Computed values

Compound; System; Theory; Remark; Result
α-cristobalite SiO2(101) with 4.9 single silanols per nm²; "surface Si atom (bonded to 4 O; 1.4 Å below the surface's top heavy atom; one of 4 alike)"; r²SCAN on r²SCAN+rVV10 geometries; -; "Bader charge on Si in the ground state 3.23 e; atoms-in-molecules (AIM) charge on Si with the core vacancy present and its charge counted 3.50 e"
Si(100)-2×1 surface saturated with H–Si–Si–OH dimers, all oriented the same way within a row; "surface Si atom (bonded to H and 2 Si, and to C of the adsorbate; 1.4 Å below the adsorbate-free surface's top heavy atom) beside reacted butanal (inserted into a surface Si-Si bond), adsorption density 0.85 nm⁻²"; r²SCAN on r²SCAN+rVV10 geometries; other products may be lower; "Bader charge on Si in the ground state 1.32 e; atoms-in-molecules (AIM) charge on Si with the core vacancy present and its charge counted -0.02 e"
β-silicon nitride; yttrium replacing silicon, charge state -1; r²SCAN; -; "average partial charge from Bader analysis of 2 silicon atoms 3.3 Å away from the defect center 3.09 e; net Bader charge of one nitrogen atom located 3.4 Å from the centre of the defect -2.31 e"